Calculations on tetragonal HfAu (P4/nmm) with GGA-PBEsol yield a DOS near EF (about ±0.2 eV) of 0.491 states/eV per atom, a shear modulus (VRH average) of 70.03 GPa, a modulus of elasticity (Hill average) of 183.2 GPa, a c11 of 211.1 GPa, a c12 of 135.3 GPa and a c13 of 127.1 GPa.

With LDA, we obtain for monoclinic CoNiTe4 (P21/c) (remark: doubtful: it includes the strain energy of another functional's geometry) an E_mix (ref. NiTe2 and CoTe2, both Pa-3) of -1.268 meV per atom.

With MN12-SX, we obtain for orthorhombic MgCd2S2Se (Imm2) (at 1 GPa) a calculated energy gap of 2.37 eV.

With GGA-PBEsol, we obtain for MgCN2 (I-42d) a low-frequency dielectric constant of 5.8.

Calculations on cubic CaCu4In (F-43m) (uniaxially strained by -1.5% along [001]) with GGA-PBEsol yield a softest optical mode frequency at q = 0 (negative if unstable) of 106.1 1/cm.

Calculations on trigonal Hg3SSe2 (P3m1) with Stillinger-Weber (force field) (remark: without LO-TO splitting) yield a maximum zone-center phonon frequency (no LO-TO splitting) of 338 1/cm.

With G0W0+BSE, we obtain for GaTaO4 (Cmmm) (+3% uniaxial strain along [100]) a binding energy of the lowest zero-momentum exciton of 0.436 eV and an index of refraction n at a wavelength of 589 nm accounting for electron-hole attraction of 2.260.

Calculations on SrHfP2O8 (P-3m1) with GGA-PBEsol yield a mean atomic volume of 13.9 Å³ per atom.